{"compound": "B2 CoGa", "space_group": "Pm-3m", "method": "LDA", "average DOS within approximately ±0.4 eV of the Fermi level [states/eV per atom]": 0.620}
{"compound": "monoclinic Au₉Sn (100)", "space_group": "C2/m", "system": "9.3 Å thick", "method": "HSE", "remark": "doubtful", "average DOS within approximately ±0.2 eV of the Fermi level [states/eV per atom]": 0.255}
{"compound": "cubic AlCr₄Te₈ (001)", "space_group": "F4̄3m", "system": "11.1 Å thick", "method": "HSE", "largest local magnetic moment (spin contribution) [μ_B]": 3.439}
{"compound": "In4AlP4Sb", "space_group": "I-4m2", "system": "(100) surface, 4.2 Å film", "method": "GGA-PBEsol", "mean NN distance [Å]": 2.463, "z_max − z_min of the slab's atomic positions [Å]": 4.631, "min. internuclear distance [Å]": 2.287}
{"compound": "rhombohedral AuMg₄Pd₃", "space_group": "R3̄m", "method": "PET-OMAD-S (machine-learned potential)", "C11 [GPa]": 155.8, "C12 [GPa]": 75.20, "C13 [GPa]": 54.28, "C33 [GPa]": 174.5, "C44 [GPa]": 20.62}
{"compound": "tetragonal Pd₂TiZn₃", "space_group": "P4mm", "method": "LDA", "remark": "doubtful: it includes the strain energy of another functional's geometry", "formation energy from the elements [eV per atom]": -0.4}
{"compound": "WN2", "space_group": "Fd-3m", "system": "S substituting for N, 1 in 16", "method": "optB86b-vdW", "computed largest energy gap near the Fermi level [eV]": 0.804, "computed HOMO-LUMO gap [eV]": 0.000}
{"compound": "monoclinic Ge₄Ni₂PdPt", "space_group": "Pm", "method": "LAK", "remark": "doubtful: it includes the strain energy of another functional's geometry", "formation energy from the elements [eV per atom]": -0.2}
{"compound": "V3RhPt4", "space_group": "Amm2", "method": "MACE-MPA-0 (machine-learned potential)", "Hill shear modulus [GPa]": 87.10, "VRH Young's modulus [GPa]": 231.1, "max. Γ phonon freq. (computed cell) [cm⁻¹]": 201.6, "formation energy referenced to the Amm2 phases of V₃Rh₅ and V₃Pt₅ [meV per atom]": -27.21, "Voigt-Reuss-Hill Poisson ratio ν_VRH": 0.327, "speed of sound (longitudinal, polycrystalline) [km s⁻¹]": 4.767}
{"compound": "NiPtAg4Cu10", "space_group": "Pm", "method": "SevenNet-l3i5 (machine-learned potential)", "Hill shear modulus [GPa]": 34.95, "VRH Young's modulus [GPa]": 96.65, "max. Γ phonon freq. (computed cell) [cm⁻¹]": 262.4, "formation energy referenced to the R3m phases of NiAg₂Cu₅ and PtAg₂Cu₅ [meV per atom]": -10.43, "Voigt-Reuss-Hill Poisson ratio ν_VRH": 0.383, "speed of sound (longitudinal, polycrystalline) [km s⁻¹]": 4.291}
{"compound": "Cs2AuMnBr6", "space_group": "I4/mmm", "system": "(100) surface, 11.6 Å film", "method": "r²SCAN+rVV10", "remark": "doubtful: it includes the strain energy of another functional's geometry", "surface energy γ [J/m2]": 0.2}
{"compound": "rhombohedral As₃Ga₇P₂Sb₂", "space_group": "R3m", "method": "GGA-PBEsol", "bulk modulus B [GPa]": 65}
{"compound": "monoclinic C₃Mg₂ (100)", "space_group": "C2/m", "system": "18.6 Å thick", "method": "r²SCAN", "surface energy γ [J/m2]": 1.8}
{"compound": "cubic Au₂MgSc (110)", "space_group": "Fm3̄m", "system": "9.3 Å thick", "method": "HSE", "average DOS within approximately ±0.2 eV of the Fermi level [states/eV per atom]": 0.435}
{"compound": "cubic Fe₄NbTi", "space_group": "F4̄3m", "system": "Cu_Fe, 1/16 substitution", "method": "r²SCAN", "remark": "doubtful", "substitutional energy [eV]": 0.6}
{"compound": "monoclinic As₃Cd₄Ge₄P₅", "space_group": "Cm", "method": "r²SCAN", "remark": "doubtful: it includes the strain energy of another functional's geometry", "formation energy from the elements [eV per atom]": 0.0}
{"compound": "Cd2Hg5Te7", "space_group": "I-4m2", "system": "In substituting for Hg (site 1 of 3), 1 in 10", "method": "HSE", "remark": "doubtful", "substitutional energy [eV]": 0.3}
{"compound": "Hf2V2S4TeSe3", "system": "sheet", "method": "rVV10", "remark": "doubtful", "vacuum work function [eV]": 5.5}
{"compound": "LaScIn", "space_group": "P4/nmm", "system": "(100) surface, 9.4 Å film", "method": "HSE", "computed band gap Eg [eV]": 0.0}
{"compound": "Au₄CaSc", "system": "(110)-cut slab, t ≈ 10 Å, outermost Au atoms replaced with Ag", "method": "vdW-DF", "vacuum work function [eV]": 3.1}
{"compound": "tetragonal Al₃GePt₄Y₂", "space_group": "P4̄m2", "system": "Al_Pt× (site 2 of 3), 30-atom host supercell", "method": "GGA-PBEsol", "average DOS within approximately ±0.4 eV of the Fermi level [states/eV per atom]": 0.451}
{"compound": "hexagonal Ge₃Sc", "space_group": "P6₃/mmc", "method": "LAK", "remark": "doubtful: it includes the strain energy of another functional's geometry", "formation energy from the elements [eV per atom]": -0.1}
{"compound": "tetragonal Cu₂HgS₄Si (100)", "space_group": "I4̄2m", "system": "5.4 Å thick", "method": "HSE", "computed band gap Eg [eV]": 1.8}
{"compound": "cubic MoV (110)", "space_group": "Fd3̄m", "system": "4.3 Å thick", "method": "r²SCAN", "average DOS within approximately ±0.2 eV of the Fermi level [states/eV per atom]": 1.464}